Computed values

| formula | space group | case | theory | remark | ⁴⁵Sc quadrupolar coupling constant CQ [MHz] |
|---|---|---|---|---|---|
| monoclinic HfO2 | P21/c | Sc on Hf's site, charge 0, spin 1/2, about C1 symmetry, nucleus: Sc with 7 O at 2.05 to 2.33 Å, part of the defect, 2.19 Å from the atom with the most spin | DD-PBE0 on HSE06 geometries | not checked against measurements; a lower, rearranged state exists | -12.3 |
| elemental silicon (Si) | - | Scᵢ defect, charge +2, spin 1/2, about C3v symmetry, nucleus: Sc with 10 Si at 2.49 to 2.83 Å, part of the defect and with the most spin | r2SCAN on HSE06 geometries | not checked against measurements | 6.36 |
| α-quartz SiO2 | P3221 | Sc on Si's site, charge 0, spin 1/2, about C1 symmetry, nucleus: Sc with 4 O at 1.89 to 2.11 Å, part of the defect, 2.11 Å from the atom with the most spin | PBEsol on HSE06 geometries | not checked against measurements; HSE06, which gave the structure, may spread the hole too far | -42.6 |